{"formula": "amorphous In-Ga-Zn-O (In:Ga:Zn = 3:2:1)", "case": "In atom (bonded to 6 O; 3.48 Å from the defect) at interstitial H (charge -1; as a hydroxyl; nearest metals Ga at 2.6 Å, Ga at 2.6 Å, In at 2.6 Å, Ga at 2.6 Å and In at 2.7 Å)", "xc": "HSE06 on r2SCAN geometries", "remark": "such values missed their lab check, which had only other elements; a learned potential made the glass; it may ionize in a larger cell; metals trap two of the electrons, and in HSE06 such forms are almost never as stable as charge +1", "¹¹⁵In C_Q [MHz]": 159}